Calculated properties

r²SCAN+rVV10 predicts that (010)-oriented α-MoO<sub>3</sub> with 5.4 HCl/nm² adsorbed on a previously adsorbate-free surface (1.29 nm² supercell) (remark: a rebuilt layer, which a real surface needn't reach; from a provisional projection; the slab may be too thin) has an arithmetic mean of the H-O ICOHP over added H atoms bonded to 1 O of -8.77 eV and an ICOBI_avg (H–O) for added H with 1 H–O bonds of 0.67.

r²SCAN+rVV10 predicts that TiO<sub>2</sub>(001) (anatase, initially bare) after HF adsorption to a surface coverage of 10.9 per square nanometer (1.28 nm² supercell) (remark: a rebuilt layer, which a real surface needn't reach; from a provisional projection; the starting surface has a lower form) has an arithmetic mean of the H-O ICOHP over added H atoms bonded to 1 O of -8.95 eV and an ICOBI_avg (H–O) for added H with 1 H–O bonds of 0.71.

r²SCAN+rVV10 gives a restructured, hydroxylated tetragonal-phase SrTiO<sub>3</sub>(001) slab, SrO-terminated, with OH bridging pairs of Sr and lattice OH, with 6.6 HF per square nanometre adsorbed (1.21 nm² supercell) (remark: a rebuilt layer, which a real surface needn't reach; from a provisional projection) an arithmetic mean of the H-O ICOHP over added H atoms bonded to 1 O of -9.33 eV and an ICOBI_avg (H–O) for added H with 1 H–O bonds of 0.74.